DFT results

Crystal  Space group  System  Functional  Remark  Result  lab value
Al3B2Fe5  No. 127  neutral aluminum vacancy defect (VAl) (15-fold site), supercell size: 40 atoms  r2SCAN  doubtful  total magnetic moment per cell 32.95 μB  -
BGaNP  No. 156  (11-20) surface plane, 6.4 Å thick  LDA  -  electron affinity χ 4.1 eV  -
ordered Ga0.75Al0.25P0.25Sb0.75  No. 156  (11-20) surface plane, 10.5 Å thick  HSE06  -  average nearest-neighbor distance 2.522 Å; film thickness (nucleus to nucleus) 9.164 Å; shortest interatomic distance d_min 2.291 Å  -
brookite titanium dioxide  No. 61  -  BEEF-vdW  doubtful: it includes the strain energy of another functional's geometry  formation energy from the elements -3.1 eV per atom  formation enthalpy -941.8 kJ/mol (brookite, 298 K)
Cu2LiP2Yb  No. 164  neutral ytterbium vacancy defect (VYb), 24-atom supercell, elemental reference states  BEEF-vdW  doubtful: it includes the strain energy of another functional's geometry  E_f 4.4 eV  -
Ni2In2Bi  P3m1  -  HSE06  -  density of states N(E) averaged over approximately EF ± 0.4 eV 0.374 states/eV per atom  -
Cu3O6Sr2Y  No. 123  (101) surface plane, 10.7 Å thick  HSE06  doubtful: it includes the strain energy of another functional's geometry  surface energy 0.9 J/m^2  -
Mo2Ta2W5  No. 71  -  WC  doubtful: it includes the strain energy of another functional's geometry  formation energy from the elements -0.1 eV per atom  -
Y6Al2C  Fm-3m  (111) surface, 22.1 Å film  r2SCAN  -  average nearest-neighbor distance 2.611 Å; film thickness (nucleus to nucleus) 19.75 Å; shortest interatomic distance d_min 2.366 Å  -
BaCaFeO6Sr  No. 216  neutral oxygen vacancy defect (VO), supercell size: 30 atoms  r2SCAN  -  density of states N(E) averaged over approximately EF ± 0.4 eV 0.296 states/eV per atom; spin polarization ratio near the Fermi energy -59.51 %; total magnetic moment per cell 10 μB; max. atomic spin moment ms 2.454 μB  -
InRhSrZn  No. 160  neutral indium on the rhodium site (InRh), supercell size: 32 atoms  PBEsol  doubtful: the average over energy may be far from the value at the Fermi level itself, and can even change the other way  density of states N(E) averaged over approximately EF ± 0.4 eV 0.567 states/eV per atom  -
SnV2W3  No. 65  -  LDA  doubtful: it includes the strain energy of another functional's geometry  formation energy from the elements 0.2 eV per atom  -
Au4Ge3SbSr2  No. 21  strontium-site lanthanum (LaSr), 1/6 substitution  SOGGA  doubtful: it includes the strain energy of another functional's geometry  substitution energy -0.6 eV  -
Mg5O6Zn  No. 123  -  HSE06  -  computed largest Eg near the Fermi energy 4.720 eV; computed highest occupied to lowest unoccupied eigenvalue gap 4.720 eV  -
indium phosphide  -  indium-site bismuth (BiIn), 1/16 substitution  r2SCAN  -  unit-cell edge length a 5.944 Å; average distance from the dopant site to its 4 nearest neighbors 2.765 Å; volume change per atom 1.911 %  -
CaBe2Ge2-type Ir2Si2Tb  -  (100) surface plane, 6.1 Å thick  MACE-MPA-0 (machine-learned potential)  -  surface energy 1.6 J/m^2  -
C5Nb2Si3  No. 156  carbon-site boron (BC) (site 3 of 5), 1/20 substitution  r2SCAN  -  unit-cell edge length a 3.178 Å; c-axis length 13.68 Å; average distance from the dopant site to its 4 nearest neighbors 2.085 Å; volume change per atom 0.557 %  -
Cs2PbGeSb2  Cm  -  PET-MAD-S 1.6+D3(BJ) (machine-learned potential)  -  bulk modulus B0 22 GPa  -
ordered Hf0.75Zr0.25MoSi  No. 6  -  r2SCAN+SOC  doubtful: it includes the strain energy of another functional's geometry  excess enthalpy over a mechanical mixture of Pnma HfMoSi and Pnma ZrMoSi 0.790 meV atom⁻¹  -
HgLi4P2  No. 166  lithium-site manganese (MnLi) (6-fold site), 1/16 substitution  r2SCAN  -  total magnetic moment per cell 4 μB; max. atomic spin moment ms 4.004 μB  -
CoHf3  No. 63  neutral hafnium vacancy defect (VHf) (14-fold site), supercell size: 24 atoms  PBEsol  -  density of states N(E) averaged over approximately EF ± 0.4 eV 1.141 states/eV per atom  -
MnNa2Se4Si  No. 81  -  PBEsol+SOC  -  max. atomic spin moment ms 4.192 μB; maximum absolute local orbital moment 0.014 μB  -
Mg2NiAu4  I4/mmm  Fe substituting for Ni, 1 in 4  r2SCAN  -  density of states N(E) averaged over approximately EF ± 0.4 eV 0.308 states/eV per atom; spin polarization ratio near the Fermi energy 0.10 %; total magnetic moment per cell 2.514 μB; max. atomic spin moment ms 2.881 μB  -
HfMoN2  No. 187  -  PET-MAD-S 1.6 (machine-learned potential)  -  polycrystalline shear modulus in the Voigt-Reuss-Hill approximation 24.92 GPa; polycrystalline Young's modulus (Hill) 71.83 GPa; elastic modulus C11 286.3 GPa; elastic modulus C12 268.3 GPa; elastic modulus C13 85.09 GPa; elastic modulus C33 391.6 GPa  -